First-principles data

PET-MAD-S 1.6 (machine-learned potential) gives tetragonal InLa2Zn3Al4 in P-4m2, no. 115 a heat of formation of -0.47 eV/atom.
r2SCAN meta-GGA gives rhombohedral CuIn4P4Se in R3m, no. 160 a heat of formation of -0.31 eV/atom.
optB88-vdW gives Sn3S2Se4 in P3m1 (remark: doubtful: it includes the strain energy of another functional's geometry) a heat of formation of -0.38 eV/atom.
AM05 predicts that orthorhombic Mn2FeCoNi8 in Fmmm, no. 69 (remark: not the ground state; doubtful: it includes the strain energy of another functional's geometry) has a heat of formation of 0.01 eV/atom.